| formula | case | theory | remark | surface energy (mean of both faces, relative to the equally strained crystal) [J/m2] | energy relative to the bulk monoclinic (P21/c) phase without strain [meV per cation] | energy of the equally strained crystal that it was cut from relative to the bulk monoclinic (P21/c) phase without strain [meV per cation] | magnitude of the difference between its faces' vacuum levels [eV] |
|---|---|---|---|---|---|---|---|
| free-standing Hf$_{0.5}$Zr$_{0.5}$O$_{2}$ slab (parent phase: monoclinic P21/c, orientation: (100), cation layers: 6) | alternating Hf and Zr planes, +1.5% biaxial strain, clean surfaces | r2SCAN on r2SCAN+rVV10 geometries | not checked against measurements | 1.78 | 536.5 | 12.9 | 0.00 |